{"formula": "SiO2/Si(001) stack", "case": "Si atom (bonded to 4 O at 1.57 to 1.66 Å; bonded to the added O; 3.2 Å into the amorphous SiO2 from the interface) at a Si dangling bond (backed by three O) with added O (charge -1; 3.0 Å into the amorphous SiO2 from the interface) in a stack", "xc": "r2SCAN ΔSCF on HSE06 geometries", "remark": "atoms' shifts narrowly missed their lab check; one small model of the interface; a bond of the stack has broken; the frozen core made Si's shifts 12% too large in test molecules; includes this model's interface dipole", "Si 2p core-level shift relative to the mean binding energy inside defect-free Si [eV]": 2.62}
{"formula": "nitrided SiO2 on 4H-SiC(11-20)", "case": "Si atom (bonded to 4 O at 1.58 to 1.61 Å; 2.0 Å into the amorphous SiO2 from the interface) in a stack", "xc": "PBEsol ΔSCF on HSE06 geometries", "remark": "atoms' shifts narrowly missed their lab check; one small model of the interface; the frozen core made Si's shifts 12% too large in test molecules; includes this model's interface dipole", "Si 2p binding energy shift relative to the average inside the 4H-SiC [eV]": 2.07, "initial-state Si 2p binding-energy shift, referenced to the average in the 4H-SiC interior [eV]": 0.66, "electronic relaxation contribution to the Si 2p BE shift from the average over interior silicon atoms of the 4H-SiC [eV]": 1.41}